Calculated properties

Calculations on the platinum cobalt germanide Pt$_4$Co$_4$Ge (I4/mmm) with DFT (LDA) yield a magnetization M of 0.8 μ_B/atom.
With SOGGA, we obtain for intermetallic MnIr$_2$Al$_4$ (R-3m) a magnetization M of 0.4 μ_B/atom.